Computed values

Compound; Space group; Case; Functional; Result
TiTaCu5Pt; Pmm2; -; PET-OMat-S (machine-learned potential); heat of formation -0.1 eV/atom
monoclinic CrAsSe4; C2/m; spins 120° spiral; DFT-HSE06; magnetic moment per atom 0.0 μB/atom